DFT (r2SCAN) predicts that chalcopyrite GaAlAs$_{2}$ has a Debye temperature from elastic constants of 372.6 K.
DFT (PBEsol) predicts that greenockite (CdS) (at 1.5 GPa) has a Debye temperature from elastic constants of 210.0 K. Experiment gives CdS (wurtzite, P63mc) at ambient pressure a Debye temperature of 219 K (0 K).
DFT (PBEsol) gives chalcopyrite Ga$_{2}$PAs a Debye temperature from elastic constants of 378.1 K.
PET-OMAD-S (machine-learned potential) predicts that orthorhombic Al$_{3}$N$_{2}$P (space group Imm2) has a Debye temperature from elastic constants of 744.3 K.
DFT (PBEsol) gives tetragonal ScGaAl$_{2}$N$_{4}$ (scandium gallium aluminum nitride) (space group P$\bar{4}$2m) a Debye temperature from elastic constants of 643.1 K.
DFT (PBEsol) predicts that HgZn2SSe2 (space group I-4m2) has a Debye temperature from elastic constants of 227.3 K.
DFT (PBEsol) gives TiTaRuAl (space group P4mm) a Debye temperature from elastic constants of 350.4 K.
DFT (PBEsol) gives rhombohedral Al$_{2}$PAs (space group R$\bar{3}$m) a Debye temperature from elastic constants of 457.9 K.
PET-OMat-S (machine-learned potential) gives monoclinic GaAl$_{2}$P$_{2}$As (space group Cm) a Debye temperature from elastic constants of 435.8 K.
DFT (r2SCAN) predicts that cubic Lu-Li compound LuLi (space group Pm$\bar{3}$m) has a Debye temperature from elastic constants of 214.5 K.
DFT (PBEsol) gives ZnOsO4 (space group P2/c) a Debye temperature from elastic constants of 410.9 K.
DFT (PBEsol) gives trigonal Zn$_{2}$STe (space group P3m1) (-2% biaxial strain in the (0001) plane) a Debye temperature from elastic constants of 266.9 K.
DFT (PBEsol) predicts that tetragonal LuScInN$_{3}$ (lutetium scandium indium nitride) (space group I4mm) has a Debye temperature from elastic constants of 550.6 K.
PET-OMAD-S (machine-learned potential) gives 3R-CuAlO$_{2}$ a Debye temperature from elastic constants of 599.1 K.
DFT (LDA) predicts that trigonal MgZnSe$_{2}$ (magnesium zinc selenide) (space group P3m1) has a Debye temperature from elastic constants of 252.5 K.
DFT (PBEsol) predicts that orthorhombic Ca-Sn compound CaSn (space group Cmcm) has a Debye temperature from elastic constants of 248.7 K.